DFT results

With r2SCAN, we obtain for a (110)-oriented surface of monoclinic Ag8Au2In (C2/m) (film thickness 7.9 Å) (remark: doubtful) a DOS near EF (about ±0.2 eV) of 0.329 states/eV per atom.

Calculations on rhombohedral LaS2Y (R-3m) with rev-vdW-DF2 yield a DOS near EF (about ±0.2 eV) of 0.529 states/eV per atom and an average band velocity magnitude at EF of 6.139 10⁵ m/s.